With PET-OMat-S (machine-learned potential), we obtain for Ru5RhAl6 [Cmmm] a lowest optical phonon at the zone centre (negative if imaginary) of 98.36 cm⁻¹.
Calculations on rhombohedral Er2TeS [R-3m] with PET-OMat-S (machine-learned potential) yield a lowest optical phonon at the zone centre (negative if imaginary) of 98.94 cm⁻¹.